Computed values

We ran DFT (r2SCAN) on a neutral H interstitial in UCo2Si2 (Fmmm) (30-atom cell) and found that its DOS near E$_{F}$ (about ±0.4 eV) is 0.603 states/eV per atom, its spin polarization near the Fermi level is 17.93 %, its total magnetic moment per cell is 8.337 μ_B and its maximum atom-resolved spin moment is 2.117 μ_B. When Ag$_{4}$CuIn (P4/mmm, no. 123) is calculated with hybrid DFT (HSE06), the DOS near E$_{F}$ (about ±0.4 eV) is 0.255 states/eV per atom. We ran DFT (r2SCAN) on Sn5SiC2 (Pm) and found that its DOS near E$_{F}$ (about ±0.4 eV) is 0.265 states/eV per atom. We ran vdW-DF3-opt2 on Y$_{2}$Zn$_{2}$Pb (P4/mbm, no. 127) and found that its DOS near E$_{F}$ (about ±0.4 eV) is 0.599 states/eV per atom.